First-principles data

According to r2SCAN+rVV10, CuPdAs (F-43m) has an enthalpy of formation of -0.10 eV atom⁻¹.

According to DFT-LDA, TiTaRu<sub>2</sub> (No. 63) (remark: doubtful: it includes the strain energy of another functional's geometry) has an enthalpy of formation of -0.54 eV atom⁻¹.

At the SevenNet-l3i5 (machine-learned potential) level, Mg<sub>4</sub>Sc<sub>3</sub>Ag (No. 229) shows an enthalpy of formation of -0.03 eV atom⁻¹.

At the MS1 level, CaMgAgAuZn (C2221) shows an enthalpy of formation of -0.45 eV atom⁻¹.

According to HSE06 hybrid DFT, AlTaPt<sub>2</sub> (No. 25) (remark: doubtful: it includes the strain energy of another functional's geometry) has an enthalpy of formation of -0.88 eV atom⁻¹.

According to DFT-LDA, CaMgTl<sub>2</sub>I<sub>6</sub> (No. 6) (remark: doubtful: it includes the strain energy of another functional's geometry) has an enthalpy of formation of -1.31 eV atom⁻¹.

According to rev-vdW-DF2, Rh<sub>3</sub>Zn<sub>2</sub>In (No. 123) (remark: doubtful: it includes the strain energy of another functional's geometry) has an enthalpy of formation of -0.38 eV atom⁻¹.

According to MACE-MPA-0 (machine-learned potential), K<sub>2</sub>TeO<sub>4</sub> (No. 139) has an enthalpy of formation of -1.52 eV atom⁻¹.

According to DFT (PBEsol), In<sub>2</sub>AlGaTe<sub>4</sub> (No. 121) has an enthalpy of formation of -0.30 eV atom⁻¹.

According to r2SCAN+rVV10, Fe2P-type Pt2Ge (P-62m) (remark: doubtful: it includes the strain energy of another functional's geometry) has an enthalpy of formation of -0.37 eV atom⁻¹.

According to rSCAN, YTi<sub>2</sub>Ge<sub>2</sub> (No. 139) has an enthalpy of formation of -0.76 eV atom⁻¹.

According to DFT-LDA, WTiS<sub>2</sub>Se<sub>2</sub> (No. 156) (remark: doubtful: it includes the strain energy of another functional's geometry) has an enthalpy of formation of -0.97 eV atom⁻¹.

At the MACE-MPA-0 (machine-learned potential) level, TaMo<sub>2</sub>Si<sub>2</sub>C<sub>5</sub> (No. 156) shows an enthalpy of formation of 0.09 eV atom⁻¹.

According to DFT-LDA, HgIn4Sb4S (R3m) (remark: doubtful: it includes the strain energy of another functional's geometry) has an enthalpy of formation of -0.11 eV atom⁻¹.

According to PET-OMat-S (machine-learned potential), BeZnGe<sub>2</sub>As<sub>4</sub> (No. 121) has an enthalpy of formation of -0.16 eV atom⁻¹.

According to DFT-LDA, LaAs<sub>2</sub> (No. 11) (remark: doubtful: it includes the strain energy of another functional's geometry) has an enthalpy of formation of -1.02 eV atom⁻¹.

At the DFT-LDA level, Cd<sub>4</sub>Bi<sub>6</sub>O<sub>13</sub> (No. 38) (remark: doubtful: it includes the strain energy of another functional's geometry) shows an enthalpy of formation of -1.38 eV atom⁻¹.

At the DFT (PBEsol) level, Cd4SiGeO8 (F-43m) shows an enthalpy of formation of -1.55 eV atom⁻¹.

At the rev-vdW-DF2 level, RuNiRh (No. 107) shows an enthalpy of formation of 0.07 eV atom⁻¹.

According to HSE06 hybrid DFT, Sc<sub>4</sub>GaC<sub>2</sub>Sb (No. 187) (remark: doubtful: it includes the strain energy of another functional's geometry) has an enthalpy of formation of -0.79 eV atom⁻¹.

At the MACE-MPA-0 (machine-learned potential) level, Ti<sub>2</sub>SnN (No. 194) shows an enthalpy of formation of -1.13 eV atom⁻¹.

According to BEEF-vdW, AlGa3N3Sb (Cm) has an enthalpy of formation of -0.14 eV atom⁻¹.

According to r2SCAN+rVV10, Ba<sub>6</sub>MgZnS<sub>8</sub> (No. 155) has an enthalpy of formation of -2.18 eV atom⁻¹.

At the BEEF-vdW level, MgCuZn<sub>2</sub>Se<sub>4</sub> (No. 121) shows an enthalpy of formation of -0.65 eV atom⁻¹.